DFT results

Crystal	Symmetry	System	Theory	Result
CdIn₄P₄Se	R3m, no. 160	(112̄0)-oriented surface, 4.2 Å thin film	DFT (r2SCAN)	mean distance to the nearest neighbour 2.486 Å; distance between the film's outermost nuclei 2.584 Å; shortest distance between two atoms 2.474 Å
TiPdNiSn	F4̄3m, no. 216	(110)-oriented surface, 4.4 Å thin film	DFT (r2SCAN)	mean distance to the nearest neighbour 2.483 Å; distance between the film's outermost nuclei 2.673 Å; shortest distance between two atoms 2.391 Å
AuSn₅P₄	I4/mmm, no. 139	(100)-oriented surface, 5.9 Å thin film	DFT (PBEsol)	mean distance to the nearest neighbour 2.706 Å; shortest distance between two atoms 2.678 Å
YRh₂As₂	P4/nmm, no. 129	(100)-oriented surface, 6.2 Å thin film	DFT (r2SCAN)	mean distance to the nearest neighbour 2.532 Å; distance between the film's outermost nuclei 5.001 Å; shortest distance between two atoms 2.330 Å
ScBi₂S₄Cl	C2/m, no. 12	(010)-oriented surface, 7.8 Å thin film	hybrid DFT (HSE06)	mean distance to the nearest neighbour 2.514 Å; distance between the film's outermost nuclei 7.144 Å; shortest distance between two atoms 2.399 Å
W5Mo3	R32	(10-10) surface, 10.2 Å film	DFT (r2SCAN)	mean distance to the nearest neighbour 2.573 Å; distance between the film's outermost nuclei 8.841 Å; shortest distance between two atoms 2.485 Å
KCeSe₄	P4/nbm, no. 125	(100)-oriented surface, 12.5 Å thin film	DFT (PBEsol)	mean distance to the nearest neighbour 2.678 Å; distance between the film's outermost nuclei 10.97 Å; shortest distance between two atoms 2.444 Å
CrTi₂Te₄	C2/m, no. 12	(110)-oriented surface, 3.6 Å thin film	DFT (PBEsol)	mean distance to the nearest neighbour 2.658 Å; distance between the film's outermost nuclei 2.950 Å; shortest distance between two atoms 2.639 Å
LaIrAl₂	Cmcm, no. 63	(001)-oriented surface, 14.6 Å thin film	DFT (r2SCAN)	mean distance to the nearest neighbour 2.611 Å; distance between the film's outermost nuclei 13.44 Å; shortest distance between two atoms 2.457 Å
WCoNi2	I4/mmm	(100) surface, 7.0 Å film	DFT (PBEsol)	mean distance to the nearest neighbour 2.400 Å; distance between the film's outermost nuclei 5.183 Å; shortest distance between two atoms 2.351 Å
In₃Se₂S₂	C2/m, no. 12	(001)-oriented surface, 13.3 Å thin film	DFT (r2SCAN)	mean distance to the nearest neighbour 2.667 Å; distance between the film's outermost nuclei 11.80 Å; shortest distance between two atoms 2.582 Å
Ca₃Mg₂Al	-	film, in (110) orientation,, ca. 11 Å thick, outermost calcium exchanged for strontium	DFT (PBEsol)	mean distance to the nearest neighbour 3.290 Å; height between the outermost atoms 9.298 Å; distance from a replaced site to the nearest atom of the rest of the film 3.357 Å
Rh₂NiAl₃	P4/mmm, no. 123	(101)-oriented surface, 11.2 Å thin film	DFT (r2SCAN)	mean distance to the nearest neighbour 2.472 Å; distance between the film's outermost nuclei 10.02 Å; shortest distance between two atoms 2.356 Å
AgTeSe₄	P2/c, no. 13	(110)-oriented surface, 7.9 Å thin film	DFT (PBEsol)	mean distance to the nearest neighbour 2.461 Å; distance between the film's outermost nuclei 6.003 Å; shortest distance between two atoms 2.350 Å
CaNi2In2	C2/m	(010) surface, 6.0 Å film	DFT (r2SCAN)	mean distance to the nearest neighbour 2.555 Å; distance between the film's outermost nuclei 4.123 Å; shortest distance between two atoms 2.335 Å
Y3RhAl3Sn2	P-62m	(10-10) surface, 6.2 Å film	DFT (r2SCAN)	mean distance to the nearest neighbour 2.781 Å; distance between the film's outermost nuclei 4.811 Å; shortest distance between two atoms 2.630 Å
Sc₄Rh₂CuZn	R3̄m, no. 166	(101̄0)-oriented surface, 3.9 Å thin film	DFT (r2SCAN)	mean distance to the nearest neighbour 2.579 Å; distance between the film's outermost nuclei 3.067 Å; shortest distance between two atoms 2.371 Å
ScGeBiTe₄	R3m, no. 160	two-dimensional structure, layer number N = 1	r2SCAN+rVV10	mean distance to the nearest neighbour 2.954 Å; height between the outermost atoms 10.68 Å; lattice constant a 4.244 Å
AgInSe₂	Pna2₁, no. 33	(010)-oriented surface, 12.8 Å thin film	hybrid DFT (HSE06)	mean distance to the nearest neighbour 2.576 Å; distance between the film's outermost nuclei 11.65 Å; shortest distance between two atoms 2.471 Å
Mg₄PtCu	I422, no. 97	(100)-oriented surface, 9.6 Å thin film	DFT (r2SCAN)	mean distance to the nearest neighbour 2.638 Å; distance between the film's outermost nuclei 8.375 Å; shortest distance between two atoms 2.610 Å
Pd₅AuIn₆	P2/m, no. 10	(001)-oriented surface, 7.0 Å thin film	DFT (PBEsol)	mean distance to the nearest neighbour 2.777 Å; distance between the film's outermost nuclei 5.006 Å; shortest distance between two atoms 2.701 Å
HfTiS₄	P2₁, no. 4	(100)-oriented surface, 5.8 Å thin film	hybrid DFT (HSE06)	mean distance to the nearest neighbour 2.391 Å; distance between the film's outermost nuclei 3.316 Å; shortest distance between two atoms 2.308 Å
TiNiSb	F-43m	(110) surface, 12.5 Å film	DFT (r2SCAN)	mean distance to the nearest neighbour 2.502 Å; distance between the film's outermost nuclei 10.83 Å; shortest distance between two atoms 2.368 Å
Ca₂Zn₃	Immm, no. 71	(100)-oriented surface, 8.8 Å thin film	DFT (r2SCAN)	mean distance to the nearest neighbour 2.774 Å; distance between the film's outermost nuclei 6.958 Å; shortest distance between two atoms 2.463 Å
LaAuS2	Pmma	(001) surface, 11.5 Å film	hybrid DFT (HSE06)	mean distance to the nearest neighbour 2.553 Å; distance between the film's outermost nuclei 9.932 Å; shortest distance between two atoms 2.343 Å
Zr₅Ru₄Ni	P4/mmm, no. 123	(110)-oriented surface, 4.5 Å thin film	DFT (r2SCAN)	mean distance to the nearest neighbour 2.605 Å; distance between the film's outermost nuclei 2.315 Å; shortest distance between two atoms 2.535 Å
PdAgSn₄	P4/mmm, no. 123	(101)-oriented surface, 7.6 Å thin film	DFT (r2SCAN)	mean distance to the nearest neighbour 2.790 Å; distance between the film's outermost nuclei 5.742 Å; shortest distance between two atoms 2.725 Å
Sb₄SeTe₅	P2/m, no. 10	two-dimensional structure, number of layers: 2	r2SCAN+D3(BJ)	mean distance to the nearest neighbour 2.994 Å; height between the outermost atoms 17.66 Å; mean spacing of the layers 10.29 Å
MgSc₂Mn	P4/mmm, no. 123	(110)-oriented surface, 6.7 Å thin film	DFT (PBEsol)	mean distance to the nearest neighbour 2.752 Å; distance between the film's outermost nuclei 4.582 Å; shortest distance between two atoms 2.520 Å
HfZrVN3	Imm2	(010) surface, 8.9 Å film	DFT (r2SCAN)	mean distance to the nearest neighbour 2.157 Å; distance between the film's outermost nuclei 6.881 Å; shortest distance between two atoms 2.067 Å
Nb₃Ni₅Sb₅	C2, no. 5	(100)-oriented surface, 13.8 Å thin film	DFT (r2SCAN)	mean distance to the nearest neighbour 2.461 Å; distance between the film's outermost nuclei 12.97 Å; shortest distance between two atoms 2.414 Å
ScRhCuAl	F4̄3m, no. 216	(110)-oriented surface, 6.5 Å thin film	DFT (r2SCAN)	mean distance to the nearest neighbour 2.585 Å; distance between the film's outermost nuclei 4.653 Å; shortest distance between two atoms 2.484 Å